Calculated properties

With DFT-PBEsol, we obtain for NbWAl6 (P4/mmm) a calculated band gap of 0.00 eV.
With DFT-HSE06, we obtain for a (11-20)-oriented surface of ordered Sc0.25Al0.75N (P3m1, No. 156) (film thickness 6.4 Å) a calculated band gap of 3.67 eV.
With DFT-HSE06, we obtain for the (001) surface of Ge (P43212) (9.0 Å film, hydrogen-capped) a calculated band gap of 1.89 eV.
With WC, we obtain for Ba2CaO12PbZr4 (I4/mmm, No. 139) a calculated band gap of 3.31 eV.
With PBE0@PBE, we obtain for a (110)-oriented slab of GaN (~11 Å thick, outermost Ga replaced by B) a calculated band gap of 3.32 eV.
Calculations on a sheet of PbSnO2 (P4/nmm) (3 layers) with revPBE+D3(BJ) yield a calculated band gap of 0.87 eV.
Calculations on Al3GaN6Sc2 (C2/m, No. 12) with DFT-HSE06 yield a calculated band gap of 2.97 eV.
With DFT-r2SCAN, we obtain for the (100) surface of Hf3ZrN4 (Imm2) (7.9 Å film) a calculated band gap of 0.00 eV.